formula; space group; case; functional; remark; result
Sc2Zr; #12; (100) surface plane; DFT (r2SCAN); on (100), next to Sc and Zr; energy of H2's fragments side by side in r2SCAN -1.53 eV
NaSn2; C2/m; -; DFT (r2SCAN); -; magnetic moment 0.00 μB per atom
Y3IrO6; R-3; -; PBE0; -; "theoretical least direct gap 4.70 eV; density 6.75 g/cm³; energy above competing phases 38 meV/atom"
Ba2Ag5Al5; Amm2; -; DFT (r2SCAN); -; "density 5.94 g/cm³; energy above competing phases -24 meV/atom; cohesive energy 3.34 eV/atom; states at Fermi level 0.35 per eV per atom"
ZnFeGe2O6; #15; -; hybrid DFT (HSE06); -; formation energy -1.66 eV per atom
hexagonal Laves phase YRu2; -; -; r2SCAN+rVV10; -; bulk modulus 183 GPa
BaMg12; #139; -; r2SCAN+rVV10; -; "density 2.16 g/cm³; energy above competing phases 7 meV/atom; cohesive energy 1.89 eV/atom; states at Fermi level 0.38 per eV per atom"
Ti4GeSi7; #2; -; r2SCAN+rVV10; -; magnetic moment 0.00 μB per atom
Lu2CTe; P63/mmc; -; r2SCAN+rVV10; -; "density 9.99 g/cm³; energy above competing phases -120 meV/atom; cohesive energy 5.94 eV/atom; states at Fermi level 0.12 per eV per atom"
Ba7VO2(O2)7; #8; (010) surface plane; DFT (r2SCAN); -; surface energy 0.51 J/m²
Ti2Ge; #139; -; r2SCAN+rVV10; -; magnetic moment 0.00 μB per atom
Ag3SF; R3; -; DFT (r2SCAN); -; volume 18.3 Å³ per atom
VPt8; #139; (110) surface plane; DFT (r2SCAN); -; surface energy 1.87 J/m²
MnSb2Se4; #12; -; r2SCAN+rVV10; -; "density 5.58 g/cm³; energy above competing phases -2 meV/atom; cohesive energy 3.31 eV/atom"
TaAs (tantalum monoarsenide); #109; (001) surface plane; DFT (r2SCAN); -; surface energy 2.32 J/m²
Hf3AlN; #63; (130) surface plane; DFT (r2SCAN); -; work function 3.93 eV
HgZnGe2As4; #82; -; DFT (r2SCAN); -; volume 23.9 Å³ per atom
Zr5Al3; #140; -; DFT (r2SCAN); the magnetic order is undecided; "largest atomic moment 0.37 μB; magnetisation 0.18 T; size of the spin polarisation at Fermi level 32 %; lead of parallel spins over the best other order 0.0 meV per magnetic atom"
Rh2TaGa; I4/mmm; -; DFT (r2SCAN); -; volume 14.7 Å³ per atom
Ti5N2; #15; (100) surface plane; DFT (r2SCAN); -; surface energy 2.35 J/m²
Sc2MgGe2; #127; -; DFT (r2SCAN); -; energy of the cheapest swap of two unlike atoms 1.28 eV
MgCdZn2Te4; #121; -; a fit to the RPA's screening (on r2SCAN's bands); -; inverse range of the screening 1.14 Å⁻¹
Hf4CoN2; #63; V_N× center; DFT (r2SCAN); -; change of the net moment by a vacancy 0.29 μB
BiCdSe2Br; Pnma; -; r2SCAN+rVV10; -; "density 6.86 g/cm³; energy above competing phases -10 meV/atom; cohesive energy 2.84 eV/atom"